Simulation summary

DFT (r2SCAN) predicts that Ag₆In₅Ga (Immm) has a 4s orbital population per Ga atom (occupied states) of 1.4, an occupied Ga 4s band centre relative to E_F of -5.72 eV, a 4p orbital population per Ga atom (occupied states) of 2.3 and an occupied Ga 4p band centre relative to E_F of -3.53 eV.
r2SCAN+rVV10 predicts that Tl₂Cu₂TiTe₄ (C222) has an electron DOS mass m_de of 1.2 mₑ, an electron effective density of states (Nc) at 300 K of 3.3e+19 cm⁻³, a splitting between the lowest and second-lowest conduction bands of 0.31 eV, a hole eff. mass of 0.87 mₑ, a m_dh* of 0.94 mₑ and a valence-band effective DOS at 300 K of 2.3e+19 cm⁻³.
DFT (r2SCAN) gives Sr2Rh2Sn (C2/c) a single-crystal elastic constant C44 of 28.8 GPa, a single-crystal elastic constant C55 of 31.3 GPa, a single-crystal elastic constant C66 of 34.4 GPa, a single-crystal elastic constant C15 of -11.5 GPa, a single-crystal elastic constant C25 of -1.3 GPa and a single-crystal elastic constant C35 of -2.4 GPa.
r2SCAN+U shifted to the HSE06 gap predicts that RaSr₂Mn₂Si₄O₁₄ (C2) has a lowest photon energy with direct absorption coefficient α_dir ≥ 1 μm⁻¹ of 3.57 eV, a calculated absorption onset relative to the band gap of 0.06 eV, a lowest photon energy with direct absorption coefficient α_dir ≥ 10 μm⁻¹ of 4.59 eV, a direct absorption coefficient at 589 nm of 0.00 per μm and an ideal solar cell efficiency η (thickness L = 0.5 μm, direct absorption) of 0.5 %.
r2SCAN+rVV10 predicts that CaFe(NO)(CN)₅·4H₂O (P1̄) has a bulk modulus of 20 GPa.
DFT (r2SCAN) predicts that Y₂Fe₂Al (Immm) has a highest spin moment in any atom-centred sphere of 2.46 Bohr magnetons.
r2SCAN+U gives LiCr₂TaO₆ (R3) an effective mass of electrons in the (001) plane of 3.3 mₑ and a c-axis electron effective mass of 3.1 mₑ.
DFT (r2SCAN) gives Y₅Sn₃P (P6₃/mcm) a plasma energy of 0.68 eV, a Fermi velocity v_F (rms) of 1.90 ×10⁵ m/s, a ρλ of 229 ×10⁻¹⁶ Ω m², a lowest plasma frequency ω_p of 0.68 eV, a maximum plasma frequency of 0.69 eV and an electrical resistivity times electron mean free path (ρ·λ) for transport along the best axis of 198 ×10⁻¹⁶ Ω m².
DFT (r2SCAN) gives Ir₆GaAl₅ (Cmmm) a V_zz(Ga) of -0.09 ×10²¹ V/m², an EFG asymmetry (Ga) of 0.07, a magnitude of e²qQ/h at the Ga site of 0.361 MHz and a max. NQR freq. (Ga) of 0.181 MHz.
DFT (r2SCAN) predicts that CuP₂ (Pna2₁) has an unscreened free-carrier plasma energy ħω_p of 2.66 eV, a minimum unscreened plasma energy over polarizations of 2.43 eV, a position of the lowest plasmon resonance of 18.29 eV, an α_s (opaque sample) of 56 %, a luminous transmittance T_lum for a 10 nm thin film of 53 % and a width of the hyperbolic region of 0.00 eV.
DFT (r2SCAN) predicts that Mg₄PdGa₂ (Cmmm) has a single-crystal elastic constant C11 of 107 GPa, a single-crystal elastic constant C12 of 49.1 GPa, a single-crystal elastic constant C13 of 35.3 GPa, a single-crystal elastic constant C22 of 111 GPa, a single-crystal elastic constant C23 of 36.9 GPa and a single-crystal elastic constant C33 of 116 GPa.
DFT (r2SCAN) gives ordered Cs₀.₇₅Rb₀.₂₅F (I4/mmm) an ab-plane hole mass of 1.6 mₑ and a hole effective mass along c of 9.4 mₑ.
DFT (r2SCAN) predicts that CuAu6Sn (C2/m) has a V_zz(Cu) of 3.83 ×10²¹ V/m², an EFG asymmetry (Cu) of 0.32, a magnitude of e²qQ/h at the Cu site of 20.4 MHz, a max. NQR freq. (Cu) of 10.4 MHz, a V_zz(Sn) of -11.7 ×10²¹ V/m² and an EFG asymmetry (Sn) of 0.24.
DFT (r2SCAN) gives LiSm₂IrO₆ (P2₁/c) a separation of the two highest valence bands in the VBM spin channel of 0.00 eV.
DFT (r2SCAN) gives La2Ni3PdSi4 (P-4m2) an ε_2^inter(0.5 eV) of 54, an ε_2^inter(0.75 eV) of 38, an ε_2^inter(1 eV) of 25, an ε_2^inter(1.25 eV) of 21, an ε_2^inter(1.5 eV) of 16 and an ε_2^inter(2 eV) of 13.
r2SCAN+rVV10 shifted to the HSE06 gap gives Ba₂Zn₂P₃ (C2/m) a RI (long-wavelength limit) of 3.22, an ε_∞ of 10.3, an optical constant n at 589 nm of 3.80, a birefringence in the long-wavelength limit of 0.133, a refractive-index anisotropy at 589 nm of 0.393 and a lowest photon energy with direct absorption coefficient α_dir ≥ 1 μm⁻¹ of 0.97 eV.
r2SCAN+rVV10 gives La₆TeSe₃S₂ (C2/m) a real dielectric function ε_1(633 nm) of -1.5 and an imaginary part of the dielectric constant at a wavelength of 633 nm of 2.4.
r2SCAN+rVV10 predicts that RbNa₂PSe₄ (P4̄2₁c) has a shortest P–Se bond length of 2.22 angstrom, a shortest Na–Se bond length of 2.93 angstrom and a shortest Rb–Se bond length of 3.45 angstrom.
DFT (r2SCAN) gives NbWMo₃ (C2/m) a real dielectric function ε_1(633 nm) of -1.9 and an imaginary part of the dielectric constant at a wavelength of 633 nm of 28.
DFT (r2SCAN) gives KUVO₆ (P2₁/c) an enthalpy of formation of -2.92 eV per atom.
r2SCAN+rVV10 shifted to the HSE06 gap gives Cs₂RbK₂CuSb₂ (R3̄m) a RI (long-wavelength limit) of 2.53, an ε_∞ of 6.39, an optical constant n at 589 nm of 3.31, a birefringence in the long-wavelength limit of 0.280, a refractive-index anisotropy at 589 nm of 0.743 and a lowest photon energy with direct absorption coefficient α_dir ≥ 1 μm⁻¹ of 2.11 eV.
r2SCAN+U shifted to the HSE06 gap gives BaCaVF7 (P21/c) a RI (long-wavelength limit) of 1.52, an ε_∞ of 2.31, an optical constant n at 589 nm of 1.53, a birefringence in the long-wavelength limit of 0.016, a refractive-index anisotropy at 589 nm of 0.016 and an Abbe number V_d of 82.
DFT (r2SCAN) gives Ba₄GdTc₃O₁₂ (C2/m) a total magnetic moment per atom of 0.00 μB/atom.
r2SCAN+rVV10 gives Cs₂TaI₂Br₄ (I4/mmm) a total magnetic moment per atom of 0.11 μB/atom.